DFT results

zinc-blende ZnS in F-43m, Ti on Zn's site by DD-RSH-CAM => distance from the Ti atom to its nearest neighbour, S (charge +2) 2.27 Å, displacement of the Ti atom from the lattice site (charge +2) 0.05 Å, distance from the Ti atom to its nearest neighbour, S (charge +1) 2.35 Å, displacement of the Ti atom from the lattice site (charge +1) 0.05 Å, distance from the Ti atom to its nearest neighbour, S (charge 0) 2.42 Å, displacement of the Ti atom from the lattice site (charge 0) 0.03 Å